Ge$_{6}$Hf$_{4}$Ni$_{7}$ in #229, Pd$_{Ni}$ defect (6-fold site), 14.3% Pd-doped by DFT-LDA → density of states within about 0.4 eV of the Fermi level 0.702 states/eV per atom
D019 Fe$_{3}$Ga, (0001) slab, 8.2 Å thick film by GGA-PBEsol → net moment 1.7 μB/atom
GePt$_{2}$Si, thin (010)-oriented layer, slab thickness of about 12 Å, indexed in the ordered cell, Ge atoms nearest the surface replaced with Sn by GGA-PBE → work function 4.4 eV
C$_{5}$Ta$_{4}$Zr in #12, neutral O$_{i}$ defect, 30-site supercell by GGA-PBEsol → density of states within about 0.4 eV of the Fermi level 0.274 states/eV per atom
Ca$_{3}$I$_{3}$P in #221, neutral V$_{I}$ defect, 28-site supercell, all Δμ = 0 relative to the elemental phases by WC (remark: doubtful: it includes the strain energy of another functional's geometry) → defect formation energy 3.6 eV
AsP in #160, (11-20) slab, 5.4 Å thick film by DFT-LDA (remark: doubtful: it includes the strain energy of another functional's geometry) → surface energy 0.7 J/m2
BST50 in #107 by r²SCAN → mean electron mass 0.67 m_e
Mo$_{2}$S$_{7}$SeTa$_{2}$ in #156, neutral V$_{Mo}$ defect (site 2 of 2), 36-site supercell, all Δμ = 0 relative to the elemental phases by rev-vdW-DF2 (remark: doubtful: it includes the strain energy of another functional's geometry) → defect formation energy 6.1 eV
Ba$_{2}$Ca$_{2}$O$_{8}$RuTi in #38 by GGA-PBE → density of states within about 0.4 eV of the Fermi level 0.235 states/eV per atom, spin polarisation near the Fermi level -81.37 %, largest spin moment on one atom 1.009 μB
C$_{6}$NbTa$_{2}$Ti$_{3}$ in #12, (100) slab, 14.0 Å thick film by PET-OMat-S (machine-learned potential) → surface energy 3.3 J/m2
TiVCN in P4/mmm, (110) surface, 10.4 Å film by WC → density of states within about 0.2 eV of the Fermi level 0.586 states/eV per atom
Co$_{2}$NiSi$_{6}$ in #164, (10-10) slab, 13.0 Å thick film by DFT-LDA (remark: doubtful: it includes the strain energy of another functional's geometry) → surface energy 2.3 J/m2
zinc-blende ZnS in F-43m, (110) surface, 15.4 Å film by GGA-PBE → surface energy 0.4 J/m2
Sn$_{2}$W in #180, (0001) slab, 7.5 Å thick film by CHGNet 0.3.0 (machine-learned potential) → surface energy 0.1 J/m2
scheelite-type lead molybdate, (001) slab, 15.4 Å thick film by rev-vdW-DF2 → calculated band gap 2.8 eV
CrLiNaO$_{4}$ in #63 by GGA-PBEsol → volume 12 Å³/atom